When the surface reaction RhI* → Rh* + I* on the Si-terminated MnP-type RhSi(011) surface (axes b < a < c) is calculated with rev-vdW-DF2, the Rh-I bond length in the transition state (breaking bond) is 3.85 Å, the magnitude of the imaginary vibrational wavenumber at the saddle point, slab kept rigid is 23 cm⁻¹, the Bader charge on the adsorbate in the transition state (net) is -0.99 e and the zero-point energy contribution to the forward activation barrier is -0.01 eV.